Calculated properties

[r²SCAN+rVV10] TiSn3S8 (P3m1), I substituting for S (site 7 of 8), 1 in 24 (remark: doubtful): calculated widest gap near the Fermi level = 0.417 eV
[vdW-DF-cx] Sc16Zr2As6P9S3 (No. 1), short dopant–dopant distance (remark: doubtful: it includes the strain energy of another functional's geometry): interaction energy of the pair (negative for attraction) = -0.196 eV
[r²SCAN+D3(BJ)+SOC] Ga3PtBa (No. 107), (100) surface, slab thickness = 8.9 Å (remark: doubtful): density of states within about 0.2 eV of the Fermi level = 0.503 states/eV per atom
[r²SCAN] IrY2Si (No. 5), Au_Ir center, sublattice concentration 1/7: substitution energy = 0.2 eV